Computed values

Within a mean-field microkinetic model on r2SCAN+rVV10//rev-vdW-DF2 (worse than guessing on published processes), thermal ALD of HfSi on Si-terminated HfSi(210) (axes b < c < a) from Hf(CH3O)(MeCp)2(CH3), then Si2H6 (doses: 10 Pa for 2 s then 100 Pa for 10 s, with 5 s purges) (remark: this model missed its lab check; the model has no sink for the precursor's carbon, so any that stays limits growth; no growth of HfSi, with solid C favoured; that may be false, as this functional puts deposition too far uphill) is found to have a net Hf loading per cycle at T = 100 °C of 0.00 atoms/nm² and a net Si loading per cycle at T = 100 °C of 0.00 atoms/nm².